{"compound": "a free-standing (110) film of 4 cation layers cut from rutile (P42/mnm) GeO2", "system": "2×1 cell, with 1 × (O replaced by 2 Cl) on each face per 36 Å² cell", "method": "r2SCAN+rVV10", "remark": "not checked against measurements; the k-mesh can miss a band edge", "electron affinity (from the bulk band edge, mean of both faces) [eV]": 5.97}
{"compound": "slab model of the antipolar orthorhombic Pbca Hf0.5Zr0.5O2 (211) surface (free-standing, 5 cation layers)", "system": "indexed with a = 10.0 Å, b = 5.2 Å, c = 5.1 Å, Hf and Zr on alternating planes, each surface with 4 × (2 F in place of one O) per 90 Å²", "method": "r2SCAN+rVV10", "remark": "not checked against measurements; the k-mesh can miss a band edge", "electron affinity (from the bulk band edge, face with the higher vacuum level) [eV]": 3.86, "electron affinity (from the bulk band edge, face with the lower vacuum level) [eV]": 3.79}